| crystal | symmetry | system | theory | computed band gap [eV] |
|---|---|---|---|---|
| K1 La1 O2 | P6₃/mmc, No. 194 | at 10 gigapascals | DSH | 6.6 |
| SeF6 | Im-3m | at 6 GPa | RS-DDH | 10.2 |
| Cu1 Ir1 Nb1 W1 | Pmm2, No. 25 | - | HSE06 | 0.0 |
| Al2 Hg1 Po4 | I-4, No. 82 | biaxially strained by +2% in the (001) plane | r2SCAN | 0.6 |